Simulation summary

* Rh2Si/Si (001), with segregated Au: r²SCAN with HSE06 band edges (remark: this method failed its lab check) φBn 0.64 eV, φBp 0.48 eV
* BeAu/GaN (10-10): r²SCAN with HSE06 band edges (remark: this method failed its lab check) φBn 1.20 eV, φBp 1.96 eV
* bcc Cr (110)/orthorhombic As2O5 (100) stack: r²SCAN+rVV10 with HSE06 band edges (remark: this method failed a lab check: a barrier's change between two metals on one substrate) φBn 0.08 eV, φBp 3.71 eV
* PdIn/InAs (001): r²SCAN with HSE06 band edges (remark: this method failed a lab check: a barrier's change between two contacts on one III–V crystal; this method failed a lab check: a barrier's change between two nitrides or other such compounds on Si or Ge) φBn -0.30 eV, φBp 0.55 eV
* Nb3Os/CdS (000-1): r²SCAN with HSE06 band edges (remark: this method failed its lab check) φBn 0.18 eV, φBp 1.99 eV
* cubic CoSi2 (110)/orthorhombic Sb2S3 (101) stack: r²SCAN+rVV10 with HSE06 band edges (remark: this method failed a lab check: a barrier's change between two metals on one substrate) φBn 1.10 eV, φBp 0.68 eV
* Nb3Au/α-Ga2O3 (11-20): r²SCAN with HSE06 band edges (remark: this method failed its lab check) φBn 0.58 eV, φBp 4.05 eV
* GaN channel with an a-Sm0.7Si0.3O1.65 dielectric: r²SCAN with hybrid band edges (remark: a learned potential made the glass; this method failed a lab check: barrier for electrons; 4f levels left out) conduction band offset (barrier for electrons) 1.751 eV
* cubic CoSi (110)/tetragonal Cu2ZnGeS4 (110) stack: r²SCAN+rVV10 with HSE06 band edges (remark: this method failed a lab check: a barrier's change between two metals on one substrate) φBn 0.65 eV, φBp 1.01 eV
* tetragonal Zr9S2 (001)/tetragonal Cu2HgSiTe4 (001) stack: r²SCAN+rVV10 with HSE06 band edges (remark: this method failed a lab check: a barrier's change between two metals on one substrate) φBn 0.45 eV, φBp 0.24 eV
* face-centered cubic Rh (110)/rhombohedral BiFeO3 (11-20) stack: r²SCAN+rVV10 with HSE06 band edges (remark: this method failed a lab check: a barrier's change between two metals on one substrate) φBn 2.13 eV, φBp 1.25 eV
* monolayer InSe on PtTe: r²SCAN+rVV10 with HSE06 band edges (remark: this method failed a lab check: a barrier's change between two contacts, against spectra) φBn 0.684 eV, φBp 1.728 eV
* Ni2In3/InAlAs2 (001): r²SCAN with HSE06 band edges (remark: this method failed its lab check) φBn 0.59 eV, φBp 0.77 eV
* Fm-3m Rh2P(111) on R32 Ga7Te10(01-12): r²SCAN+rVV10 with HSE06 band edges (remark: this method failed a lab check: a barrier's change between two metals on one substrate) φBn 0.96 eV, φBp 0.53 eV
* tetragonal NbPd3 (101)/orthorhombic GeAsSe (001) stack: r²SCAN+rVV10 with HSE06 band edges (remark: this method failed a lab check: a barrier's change between two metals on one substrate) φBn 1.10 eV, φBp 1.17 eV
* Rh(001) on ZrO2(100) (polar orthorhombic hafnia structure): r²SCAN+rVV10 with HSE06 band edges φBn 2.02 eV